{"compound": "MnRb₄F₆", "space_group": "R3̄c", "method": "r2SCAN+U", "saturation magnetic polarisation Js [T]": 0.27}
{"compound": "TiOF₂", "space_group": "C222₁", "method": "r²SCAN", "electron effective mass along c [m_e]": 5.5, "conduction-band effective mass along a [m_e]": 5.7, "effective electron mass in the b direction [m_e]": 17}
{"compound": "SrRh2Cu", "space_group": "R3m", "method": "r²SCAN", "magnetic moment per atom [Bohr magnetons per atom]": 0.24}
{"compound": "C16H13IN2O", "space_group": "P-1", "method": "r2SCAN+rVV10", "electron effective mass m* [m_e]": 20.00}
{"compound": "Al₆PtLa₂", "space_group": "P3̄m1", "method": "r²SCAN", "calculated band gap [eV]": 0.00}
{"compound": "Zn₈Ir", "space_group": "I4/mmm", "method": "r²SCAN", "absorption cross section per unit volume of a small sphere in water from 400 to 700 nm [μm²/μm³]": 15, "absorption cross section per unit volume of a small sphere in water from 700 to 1350 nm [μm²/μm³]": 3.1}
{"compound": "La₂PoO₂", "space_group": "I4/mmm", "method": "r²SCAN", "enthalpy of formation [eV/atom]": -3.20}
{"compound": "Nb₇Ta₃", "space_group": "C2/m", "method": "r²SCAN", "width of the hyperbolic region [eV]": 0.00, "average interband dielectric loss factor ε″ over the 800–2500 nm band": 11}